crystal	symmetry	case	expt.	method	remark	result
NiFe	Pm-3m, #221	-	-	revTPSS	-	energy of formation 0.09 eV/atom
FeMgSe	P-3m1, #164	-	-	HSE06+D3(BJ)	doubtful: it includes the strain energy of another functional's geometry	energy of formation -0.34 eV/atom
CrB-type manganese monoboride	-	+0.8% (010) biaxial strain	-	r²SCAN	-	density of states within about 0.2 eV of the Fermi level 0.294 states/eV per atom; mean Fermi velocity 3.366 10⁵ m/s; spin polarisation near the Fermi level -1.09 %; largest spin moment on one atom 2.198 μB
BaScB2O6	R-3, #148	+1% axial strain in the [1-100] direction	-	PBEsol	-	density of states within about 0.2 eV of the Fermi level 0.562 states/eV per atom; energy relative to the unstrained cell 0.448 meV/atom; uniaxial stress, positive in tension 1.235 GPa
spinel iron orthotitanate	Fd-3m, #227	-	formation enthalpy = -1488.5 kJ/mol (ulvospinel, 298 K)	r2SCAN+rVV10	doubtful: it includes the strain energy of another functional's geometry	energy of formation -2.23 eV/atom
Sr3Mg2Ag2Bi4	P-3m1, #164	+2.4% (0001) biaxial strain	-	PBEsol	-	volume 31.0 Å³/atom
B6As5Sb	Cm	-	-	SCAN+rVV10	doubtful	mean electron mass 0.29 m_e
Mg3Mn3Se2Te4	P3m1, #156	-	-	HSE12s	-	largest spin moment on one atom 4.596 μB